Compound  Space group  Case  experiment  Theory  Remark  Electron effective mass [electron masses]
tetragonal Na5CuO2Te  P4/mmm, #123  applied [100]–[001] shear of +2.4%  -  HSE06  -  0.53
hexagonal CsZnP  P-6m2, #187  -2.4% [1-100] uniaxial strain, lateral dimensions fixed  -  r2SCAN+D3(BJ)  doubtful  0.36
chalcopyrite CuAlSe2  -  +3% biaxial strain in (100), no Poisson relaxation  -  HSE06  -  0.16
Mg4ZnTe5  R3m  -  -  vdW-DF2  -  0.14
tetragonal In2CS  I-42d, #122  +3% axial strain in the [110] direction  -  GLLB-SC  -  0.09
tetragonal CS2  P42/mnm, #136  -  -  LDA  -  0.83
CdI2-type SiS2  P-3m1, #164  -  -  r²SCAN  -  0.38
Cs2PbZn2S4  C2/m  +1.6% biaxial strain in the (001) plane  -  r2SCAN-L  -  0.53
C6H8N2O2  P21/c  +2.4% biaxial strain in the (001) plane  -  r2SCAN+D4  doubtful: the cell may not be fully relaxed  2.83
monoclinic ordered KAl0.5Ga0.5S2  C2, #5  in the Rb2AlGaS4 lattice  -  r²SCAN  doubtful: this method may have relaxed the cell to another structure than the given one  0.41
trigonal SiC  P3m1, #156  (11-20)-plane biaxial strain: +1%  unstrained SiC (phase not stated): electron mass 0.6 m_e (mean value)  MGGAC  -  0.36
orthorhombic BaPbZr2O6  Pmm2, #25  -  -  PBEsol  -  0.68
2H-SrNiO3  -  external pressure of 9 GPa  -  rev-vdW-DF2  -  1.12
monoclinic MoSeTe  Cm, #8  (100)-plane biaxial strain: -1.5%  -  r2SCAN+rVV10  doubtful  0.53
As2O3  R3m  -2% uniaxial strain along [1-100]  -  r2SCAN+D3(BJ)  -  1.24
trigonal KAg3HgC6N6  P312, #149  -  -  r²SCAN  doubtful: it relaxed to a cell whose proportions differ from the given one's by over 8%  0.55